Sc2PBr (P4/mmm) | LDA | volume: 17.5 Å³/atom
Cd2 S3 Se2 Zn3 (R3m) | PET-MAD-S 1.6 (machine-learned potential) (remark: without LO-TO splitting) | maximum zone-center phonon frequency (no LO-TO splitting): 339 cm-1
Co1 Ge1 Si1 (F-43m) | MS2 | E_f: -0.21 eV/atom
Al7 Nb1 Rh3 W1 (P312) | PBE | volumetric mass density: 7.024 g/cm^3 | average nearest-neighbour interatomic distance: 2.666 Å | a-axis lattice constant: 4.957 Å | lattice parameter c: 8.604 Å | ⟨dNN⟩ (Nb site, 12-fold coordination): 2.828 Å
Ir2 O8 Ru1 Ta1 (Cmm2) | PBE+U | average DOS within approximately ±0.4 eV of the Fermi level: 0.419 states/eV per atom | spin polarisation of the electronic states near the Fermi level: -4.75 % | largest atomic spin magnetic moment: 0.616 μB
PbMgZnN2 (P2/c) | PBE | volumetric mass density: 7.396 g/cm^3 | average nearest-neighbour interatomic distance: 2.238 Å | a-axis lattice constant: 6.589 Å | b-axis length: 7.151 Å | lattice parameter c: 6.193 Å | conventional unit-cell parameter β: 90.13 °
Mn3 N1 Rh1 (Pm-3m) | PBE (remark: doubtful) | volume: 10.7 Å³/atom
Al1 In1 N2 (Pmn21), ε_biax = +1.5% in the (001) plane | PET-MAD-S 1.6 (machine-learned potential) | strain energy: 6.102 meV atom⁻¹ | average in-plane normal stress (+ tensile, − compressive): 5.030 GPa